DFT results

Q: What does PBEsol give for trigonal ReLi₄Cs₂O₆ (#164)?
A: The density of states within about 0.4 eV of the Fermi level is 0.343 states/eV per atom, the spin polarisation near the Fermi level is 56.26 %, the shear modulus (Hill average) is 34.53 GPa, the Young's modulus (Hill average) is 87.00 GPa, the elastic constant C11 is 123.6 GPa and the elastic constant C12 is 40.88 GPa.

Q: What does AM05 give for rhombohedral ZrScP₂ (#166)?
A: The density of states within about 0.4 eV of the Fermi level is 0.367 states/eV per atom.